First-principles data

formula, symmetry, case, functional, remark, result
"surface reaction SiH2Cl2* → SiHCl2* + H* on NiSi (111), Ni/Si-terminated, carrying 1.9 Cp per nm² beforehand", -, cell cross-section 1.54 nm^2, harmonic transition-state theory on rev-vdW-DF2, "this method missed its lab check on clean surfaces' barriers; getting through the layer probably has a higher barrier; no saddle, as the path falls straight to the products", "log10 of the site-normalized backward rate constant in s⁻¹ at unit coverages, 300 °C 0.6; log10 of the probability of reaction per impinging gas molecule at 300 °C, provided the layer does not block it -0.4"
vacant O site near the interface of the ZrO2/SiO2 stack on the (001) face of Si, -, "d = 4.7 Å on the amorphous ZrO2 side of interface 3 (second SiO2/ZrO2 interface), coordinated by 3 Zr", HSE06, one site in one model; one charge is only metastable; the glass itself may hold the carrier; not converged with the cell's size; this method missed its lab check, "E(0/-1) − EV, with EV of Si 1.28 eV; E_CBM(Si) − ε(0/-1) -0.16 eV; (0/-1) charge transition level above the VBM of amorphous ZrO2 4.50 eV; energy from the 0/-1 transition level up to the amorphous ZrO2 CBM 0.56 eV; (0/-1) charge transition level above the VBM of amorphous SiO2 5.13 eV; energy from the 0/-1 transition level up to the amorphous SiO2 CBM 2.34 eV"
amorphous GaZnO_x (Ga/Zn = 1/5), -, "Zn atom (neighbours O at 1.94, 1.97, 2.04 and 2.05 Å; nearest metal Ga at 3.18 Å; 5.08 Å from the defect) at an O vacancy holding one H (charge 0; as H on metal; the missing O was bonded to 2 Ga and 1 Zn; nearest metals Ga at 1.9 Å, Ga at 2.1 Å, Zn at 2.5 Å, Zn at 2.8 Å and Zn at 2.8 Å)", HSE06 on r2SCAN geometries, a learned potential made the glass; it may ionize in a larger cell; this form is never the stable one in HSE06, s-orbital spin population in the atom's PAW sphere 0.002 electrons; p-electron spin moment of the atom within its PAW sphere 0.001 electrons; d-orbital spin population in the atom's PAW sphere 0.000 electrons
wurtzite AlN(0001) film sandwiched between O-terminated IrO2(101) electrodes under short-circuit conditions, -, "8 cation planes thick, rutile IrO2 strained to fit the film, single domain, polarized from bottom to top, with one N vacancy in the outermost layer at the top interface, one per 50 Å², neutral cell", r2SCAN+rVV10, not checked against measurements; an electrode reconstructed, nearest O-to-vacancy distance (relaxed) 2.55 Å; nearest N-to-vacancy distance (relaxed) 2.94 Å; nearest Ir-to-vacancy distance (relaxed) 2.77 Å; nearest Al-to-vacancy distance (relaxed) 1.86 Å
(0001)-oriented β-Si3N4 with surface concentrations of 6.0 × 10¹⁴ NH2/cm² and 6.0 × 10¹⁴ NH/cm², -, "Si atom (in C6H18N3Si; bonded to 3 N, and to N of the surface) of the adsorbed product of the step N-H* + SiH(NMe2)3 → N-Si(NMe2)3* + H2, areal coverage of 0.67 per square nanometer", r2SCAN on r2SCAN+rVV10 geometries, the product may have lower forms, "net Bader charge of the silicon atom in the ground state 3.08 e; atoms-in-molecules (AIM) charge on Si with the core vacancy present and its charge counted 3.07 e; screening electrons gained by the adsorbate with the core hole (Bader count, which overstates charge transfer) 0.30"
clean hexagonal La2O3(0001) slab, -, "ordered monolayer of the thiol C12H26S (R-SH → RS* + H*, R = dodecyl, H* on a surface anion), 2-molecule cell, 4.99 molecules/nm²", rev-vdW-DF2, this kind of calculation missed its lab check; such changes were mostly too negative; includes a rearrangement of the surface, "work function shift relative to the uncoated surface, from the vacuum potential step in the absence of band bending -0.25 eV"
amorphous GaZnO_x (Ga/Zn = 1/1), -, "O atom (neighbours Ga at 1.83 Å (which has 4 O), Zn at 1.95 Å (4 O), Zn at 1.96 Å (4 O); 3.17 Å from the defect) at an O vacancy holding one H (charge -1; as H on metal; the missing O was bonded to 2 Ga and 1 Zn; nearest metals Ga at 1.8 Å, Ga at 1.8 Å, Zn at 2.4 Å, Zn at 3.0 Å and Zn at 3.3 Å)", r²SCAN, "such values missed their lab check; a learned potential made the glass; metals trap two of the electrons; the sign means little, as η is near 1", ¹⁷O quadrupole coupling constant (C_Q) -2.35 MHz; electric field gradient asymmetry parameter 0.93
amorphous HfO2 with 6.7 OH per nm², -, "surface Hf atom (bonded to 6 O, and to N of the adsorbate; 3.2 Å below the adsorbate-free surface's top heavy atom) beside intact adsorbed tBuNH2, coverage 0.84 per nm²", r2SCAN ΔSCF on r2SCAN+rVV10 geometries, "its lab check passed, but had no case like this; one small patch, and a learned potential made the glass; its calibration, in a metal, may not carry over; less sure for a transition metal in a compound", "Hf 4f7/2 BE (vs. E_vac of the adsorbate-free surface, one-point calibration to experiment) 20.74 eV"
an adatom of F on free-standing monolayer WSe2 (2H) under 2% biaxial compression, -, -, HSE06, a charge is only barely stable, lowest-energy charge state for a mid-gap Fermi level -1 e; upper limit of the stable charge-state range 1 e; most negative thermodynamically stable charge -1 e
4H-SiC, P63mc, "N on C's site next to a vacancy of C, on the hexagonal site of C and the quasi-cubic site of C, net spin 0 μB at charge +1 and 1 μB at charge 0, in a metastable form at charge 0", HSE06, such values missed their lab check, "ΔE_rel at q = +1, initial geometry q = 0 0.71 eV; mean number of phonons emitted (Huang–Rhys factor) on relaxing in charge state +1 from the charge 0 geometry 20; 1D effective phonon energy ħΩ, charge +1, +1/0 CCD 33 meV; ΔE_rel at q = 0, initial geometry q = +1 0.58 eV; mean number of phonons emitted (Huang–Rhys factor) on relaxing in charge state 0 from the charge +1 geometry 18; 1D effective phonon energy ħΩ, charge 0, +1/0 CCD 29 meV"
decomposition of surface-bound CH3CH2I to surface-bound C2H5 and I on Ru(0001) with 9.8 coadsorbed CO per nm², -, cell cross-section 1.02 nm^2, rev-vdW-DF2, not checked against measurements, "surface reaction energy ΔE, each adsorbate in its own cell -0.73 eV"
SiO2 on Si3N4, -, Si atom (bonded to 3 N at 1.75 to 1.79 Å and 1 Si at 2.43 Å; 1.5 Å from the defect's centre; 0.5 Å into the amorphous Si3N4 from the interface) at an O vacancy (charge 0; 0.3 Å into the amorphous Si3N4 from the interface) in a stack, PBEsol ΔSCF on HSE06 geometries, atoms' shifts narrowly missed their lab check; one small model of the interface; the frozen core made Si's shifts 12% too large in test molecules, "Si 2p chemical shift relative to the same atom in the absence of the defect -0.55 eV; Si 2p core-level shift in the initial-state approximation, with respect to the same atom in the absence of the defect -0.13 eV; contribution of final-state screening to the silicon 2p XPS shift compared with the same atom without the defect -0.42 eV"
Co(acac)2 adsorbed on Al/Co-terminated CoAl(110) precovered with 4.4 C2H5 per nm², -, "1.6 nm² cell, acac: acetylacetonate", optB88-vdW//rev-vdW-DF2, the same calculation in rev-vdW-DF2 missed its lab check on clean surfaces; the program warned about an electronic state; it binds differently on the clean surface, adsorption energy relative to that on the clean surface (positive = destabilized) 1.81 eV
bare Cu2O(111), -, "O atom (bonded to C, and to Cu of the surface) of intact adsorbed acetic acid, coverage 0.81 per nm²", r2SCAN ΔSCF on r2SCAN+rVV10 geometries, "not checked against measurements; another termination may be more stable; the surface is metastable, as it has a lower form; includes a rearrangement of the slab", "O 1s BE shift (reference: O attached to C in AcOH vapor) -0.17 eV; O 1s CLS in the initial-state approximation, relative to O bonded to C in isolated AcOH molecules 1.99 eV; final-state effect on the O 1s core-electron binding energy shift from O bonded to C in gaseous AcOH -2.16 eV"
monoclinic (P21/c) Hf0.5Zr0.5O2 where Gd and Ge occupy 6.25% and 3.12% of the cation sites and compensating vacancies occupy 1.56% of the O sites, -, "no applied stress, one SQS realization with cell contents Zr15Hf14Gd2GeO63", r2SCAN+rVV10, -, volumetric mass density 7.779 g cm⁻³; effective polar vibrational mode frequency 340 1/cm
diffusion of the pair of substitutional Ti and a vacancy on Cu sites along the (211) twin boundary in θ-CuAl2, -, -, r²SCAN, "not checked against measurements; the defect's lowest form includes an antisite, and might come apart", segregation energy referenced to the identical defect in bulk CuAl2 (negative values favor segregation) -0.77 eV
triclinic ordered GeSe0.75S0.25, P-1, "S-site O (O(S)), ordered phase of the alloy", r2SCAN+rVV10 with HSE06 band edges, -, only stable charge state 0.00 e
gaseous InMe3(PH3), -, name: trimethyl(phosphine)indium, binary-encounter-Bethe (BEB) theory on G0W0 levels//ωB97X-D3(BJ), not checked against measurements, total electron-impact ionization cross section at 10 eV 0.445 Å²; total electron-impact ionization cross section at 12 eV 1.38 Å²; total electron-impact ionization cross section at 15 eV 3.69 Å²; total electron-impact ionization cross section at 20 eV 8.39 Å²; total electron-impact ionization cross section at 30 eV 14.8 Å²; total electron-impact ionization cross section at 50 eV 19.5 Å²
gaseous CrCpF, -, name: (cyclopentadienyl)fluorochromium, ωB97M-V without VV10//ωB97X-D3(BJ), -, dipole moment 3.02 D
water attack on cluster-modeled GeO2 (Ge(OH)3-OGe(OH)3) with Ge-O bond rupture in aqueous solution, -, "+4 explicit H2O, pure H2O, associative", ωB97M-V/SMD//B3LYP-D4, "this method missed its lab check; in ωB97M-V/SMD it lies below a neighboring minimum, so is no barrier from that side", "relative Gibbs energy of TS1 (Ge-O formation, 25 °C, separated reactants taken as zero) 20.6 kJ/mol; relative free energy of the second transition structure (H transfer) at 25 °C, with the sum of the isolated reactants set to zero 40.2 kJ/mol; ΔG(separated reactants → H-transfer TS3) at 25 °C 40.7 kJ/mol; ΔG(TS4) vs. separated reactants (Ge–O cleavage, 25 °C) 25.8 kJ/mol"
reaction AlH2(MeCp)* → AlH2* + (MeCp)* on Al-terminated D023-ZrAl3(110), -, -, harmonic transition-state theory on RPBE//rev-vdW-DF2, -, "decadic logarithm of the forward rate coefficient in s⁻¹ at 200 °C 7.3; decadic logarithm of the forward rate coefficient in s⁻¹ at 300 °C 8.4; decadic logarithm of the forward rate coefficient in s⁻¹ at 400 °C 9.2; log10 of the site-normalized backward rate constant in s⁻¹ at unit coverages, 300 °C 10.1; log10 of the reactive sticking probability at 300 °C 0.0"
B-doped Σ9 (221)[1-10] symmetric tilt grain boundary in bcc W, -, solute coverage of one atom per 0.90 nm², PBEsol, only its sign in r2SCAN was checked against measurements, "Rice-Wang ΔW_sep per solute, most favorable free-surface site on either side of the fracture (< 0 embrittling) 0.82 eV"
uncovered β-Ga2O3 (010) surface, -, "ordered monolayer of the sulfonic acid C18H38O3S (R-SO3H → RSO3* + H*, R = octadecyl, H* on a surface anion), 1-molecule cell, 1.46 molecules/nm²", rev-vdW-DF2, this kind of calculation missed its lab check, "ML thickness (top atom of uncoated substrate to top atom of film, leaving out H) 8.1 Å"
α-quartz SiO2, P3221, "Sn on Si's site next to interstitial Li, in its lowest form at each charge", r²SCAN, the supercell may bias an open shell's anisotropy; not checked against measurements, "lowest principal elastic dipole moment at charge 0 (positive sign: defect expands the lattice) 3.2 eV; intermediate principal elastic dipole component, charge 0 (sign convention: positive = expansive) 8.6 eV; P1 in the 0 charge state (elastic dipole principal values ordered P1 ≥ P2 ≥ P3, positive for dilatation of the crystal) 11.5 eV"